Calculated properties

wurtzite AlN (P63mc), Sc on Al's site next to interstitial H, charge 0, spin 1/2, about Cs symmetry, nucleus: Al with 4 N at 1.87 to 1.89 Å, 3.98 Å from the atom with the most spin by r2SCAN on HSE06 geometries (remark: this charge is never the stable one; the isotropic part lacks core polarization) → ²⁷Al Fermi contact coupling A_iso 26.5 MHz, b(²⁷Al) = (A∥ − A_iso)/2 2.61 MHz
alpha-alumina, Zn substituting for Al complexed with Zr substituting for Al, charge +1, spin 1/2, about C1 symmetry, nucleus: Al with 6 O at 1.85 to 1.96 Å, 1.93 Å from the atom with the most spin by PBEsol on HSE06 geometries (remark: the isotropic part lacks core polarization) → ²⁷Al Fermi contact coupling A_iso -11.3 MHz, b(²⁷Al) = (A∥ − A_iso)/2 0.58 MHz